Calculated properties

With BEEF-vdW, we obtain for tantalum titanium phosphide (TaTi3P4) [No. 5] (at p = 12 GPa) a density of states within about 0.2 eV of the Fermi level of 0.899 states/eV per atom.

Calculations on BaPd3Ge [Imma] with r²SCAN+rVV10 yield a density of states within about 0.2 eV of the Fermi level of 0.421 states/eV per atom.

With DFT-PBEsol, we obtain for HgCu2SiSeTe3 [No. 8] (+1% equibiaxial strain in (100)) a density of states within about 0.2 eV of the Fermi level of 0.029 states/eV per atom, an energy relative to the unstrained cell of 1.756 meV/atom and a mean in-plane stress, positive in tension of 1.120 GPa.

With TPSS, we obtain for Ti2GeN [No. 194] (+2.25% shear deformation between [0001] and [1-100]) a density of states within about 0.2 eV of the Fermi level of 0.533 states/eV per atom.

With DFT-r2SCAN, we obtain for intermetallic MnFe5Pd2 [No. 47] (+2% (001) biaxial strain, out-of-plane dimension fixed) a density of states within about 0.2 eV of the Fermi level of 0.623 states/eV per atom, a spin polarisation near the Fermi level of -54.65 %, a largest spin moment on one atom of 3.922 μB, an energy relative to the unstrained cell of 10.17 meV/atom and a mean in-plane stress, positive in tension of 5.859 GPa.

With DFT (LDA), we obtain for silver silicide (Ag5Si) [No. 38] a density of states within about 0.2 eV of the Fermi level of 0.316 states/eV per atom.

Calculations on barium titanium ruthenium oxide (Ba2TiRuO6) [No. 123] with optPBE-vdW yield a density of states within about 0.2 eV of the Fermi level of 0.439 states/eV per atom.

With DFT-PBEsol, we obtain for intermetallic Ta3Co3Cu4 [No. 156] a density of states within about 0.2 eV of the Fermi level of 0.939 states/eV per atom, a spin polarisation near the Fermi level of -39.76 % and a largest spin moment on one atom of 1.692 μB.

With SG4, we obtain for PdAl8 [I4/mmm] (remark: doubtful) a density of states within about 0.2 eV of the Fermi level of 0.411 states/eV per atom.

Calculations on intermetallic Ta5Au [No. 12] with SG4 yield a density of states within about 0.2 eV of the Fermi level of 0.802 states/eV per atom.

Calculations on GeTa4C4Sn [No. 82] with DFT-r2SCAN yield a density of states within about 0.2 eV of the Fermi level of 0.511 states/eV per atom.

With DFT (LDA), we obtain for intermetallic Co2Ag3Ir3 [No. 38] a density of states within about 0.2 eV of the Fermi level of 1.291 states/eV per atom, a spin polarisation near the Fermi level of -15.85 % and a largest spin moment on one atom of 0.966 μB.